Formula & Symmetry & Case & Theory & Remark & Result \\
\hline
K$_2$P$_2$SO$_5$ & Imm2 & - & LDA & - & hole effective mass (harmonic mean over directions) 3.421 m0 \\
Mg$_4$ZnS$_5$ & I$\bar{4}$m2 & fixed Mg$_4$ZnSe$_5$ cell & r²SCAN & - & theoretical band gap 2.98 eV \\
Ge$_3$C & R$\bar{3}$m & +0.8% (0001) biaxial strain & PBEsol & - & average DOS within approximately ±0.2 eV of the Fermi level 0.096 states/eV per atom; E$_{strained}$ − E$_{unstrained}$ 1.298 meV atom⁻¹; mean in-plane stress σ$_∥$ (positive = tensile) 1.584 GPa \\
ScAg$_3$As$_2$O$_8$ & C2/m & +3% [010] uniaxial strain, lateral dimensions fixed & HSE06 & - & theoretical band gap 2.67 eV \\
Ti$_2$WIn & P4/mmm & uniaxially strained by +1% along [110] & r²SCAN & - & average DOS within approximately ±0.2 eV of the Fermi level 0.586 states/eV per atom; Fermi-surface average of v$_F$ 3.601 10⁵ m/s; E$_{strained}$ − E$_{unstrained}$ 1.103 meV atom⁻¹; axial stress under uniaxial loading (tensile positive) 2.052 GPa \\
HgGaAlTe$_3$Se & P1 & - & r²SCAN & - & ΔE$_f$ -0.49 eV/atom \\
NbMo2 & Cmcm & at 6 GPa & HSE06 & - & atomic volume 15.8 Å³ per atom \\
ZrSiO$_4$ & P4/nbm & - & r²SCAN-L & - & theoretical lowest direct bandgap 3.515 eV \\
Ca$_2$InPN$_4$ & Pmn2$_1$ & - & MACE-MPA-0 (machine-learned potential) & without LO-TO splitting & maximum zone-center phonon frequency (no LO-TO splitting) 865 1/cm \\
W$_5$Mo & Cmmm & - & PET-OMat-S (machine-learned potential) & - & atomic volume 16.1 Å³ per atom \\
TaMo$_5$ & Cmmm & -1% (001) biaxial strain & r²SCAN & - & a 4.439 angstrom; lattice parameter b 9.427 angstrom; unit cell dimension c 4.528 angstrom; crystallographic density D$_x$ 11.58 g/cm³; average nearest-neighbor distance 2.709 angstrom; d$_{min}$(Mo–first shell) 2.694 angstrom \\
Co$_5$Al & Amm2 & - & PBEsol & - & magnetic moment 1.13 μB/atom \\